First-principles data

Formula, Case, Functional, Remark, Activation free energy at 25 °C (largest rise from the reactants or any earlier minimum) [kJ mol⁻¹]
aqueous-phase reaction of H2O with the hydrogen-terminated Si10 cage that cleaves the Si(OH)₂-Si bond at an edge site representing the (100) surface, "3 further explicit waters, in pure water, an alternative to the lowest path found, direct path with no adduct", ωB97M-V/C-PCM//B3LYP-D4, this method missed its lab check, 83.2